Calculated properties

ordered Ga0.8Al0.2P0.6As0.4 in R3m, rhombohedral, In-for-Ga substitution (site 1 of 4), 1 in every 16 substituted by SevenNet-l3i5 (machine-learned potential) → substitution energy 0.53 eV
Hg5O4Br2 in Ibam, orthorhombic, Al-for-Hg substitution (site 1 of 3), 1 in every 20 substituted by r2SCAN meta-GGA (remark: doubtful: two programs disagree under PBEsol) → substitution energy -5.58 eV